Calculated properties

DFT (r2SCAN) gives Sc₂Sn₅ in Pmmn a computed energy gap of 0.00 eV.